Calculated properties

TiZr3SSe7 [P3m1], +3.6% biaxial strain in the (0001) plane / HSE06+D3 / computed energy gap: 0.90 eV
Ga5Mn2 [No. 127], biaxial ε_∥ = -1.5%, (001) plane / r²SCAN / computed energy gap: 0.00 eV